First-principles data

compound	space group	case	experimental value	theory	remark	result
GaSeBr	P2_1/m	-	-	LDA	-	hole mass (harmonic mean over directions) 0.618 m_e
HfPtAgCu	I-4m2	-	-	PET-MAD-S 1.6 (machine-learned potential)	-	lowest optical phonon at the zone centre (negative if imaginary) 108.6 cm⁻¹
CoPt3Al4	R3	under an applied pressure of 1.5 GPa	-	r2SCAN	-	density of states within about 0.2 eV of the Fermi level 0.580 states/eV per atom
Nb4V2Mo3	P-3m1	-	-	LDA	-	calculated band gap 0.00 eV
FrCsAt2	P4/mmm	+1.6% biaxial strain in the (001) plane	-	r2SCAN	without LO-TO splitting	highest zone-center phonon frequency 49 cm⁻¹
CaYIr2Rh2	Imm2	-	-	r2SCAN	-	volume 17.7 Å³ per atom
TaFe2Ni	P4/mmm	under an applied pressure of 2.5 GPa	-	r2SCAN	without LO-TO splitting	highest zone-center phonon frequency 288 cm⁻¹
CsKPdH2	I4mm	-	-	PBEsol	-	elastic Debye temperature 142.0 K
SrCaBi2O6	R3	-2.25% biaxial strain parallel to (10-10)	-	PBEsol	-	volume 14.7 Å³ per atom
zinc-blende AlAs	F-43m	-0.5% biaxial strain in the (111) plane	unstrained AlAs (F-43m): band gap = 2.16 eV (approximate)	DD-r2SCANH	-	calculated band gap 2.26 eV
Al2BAs3	I-4m2	cell parameters taken from Al2BP3	-	HSE06	-	calculated smallest direct gap 1.501 eV
Sn3STe2Se3	P1	-	-	r2SCAN+D3(BJ)	doubtful: it relaxed to a cell whose proportions differ from the given one's by over 8%	volume 28.1 Å³ per atom
NbCdGa2	P4/mmm	-	-	PET-OMat-S (machine-learned potential)	-	formation energy -0.05 eV per atom
Li2MgHgSb2	P-4m2	-	-	PET-OMAD-S (machine-learned potential)	-	elastic constant C44 22.87 GPa; Poisson's ratio (Hill average) 0.278; longitudinal speed of sound in a polycrystal 3.409 km/s; transverse speed of sound in a polycrystal 1.890 km/s; elastic Debye temperature 217.0 K
Sc4P3S	Pm-3m	-	-	r2SCAN	-	longitudinal speed of sound in a polycrystal 7.718 km/s; transverse speed of sound in a polycrystal 4.645 km/s; elastic Debye temperature 577.8 K
BaRh2Cd	R-3m	-	-	HISS	-	density of states within about 0.4 eV of the Fermi level 0.301 states/eV per atom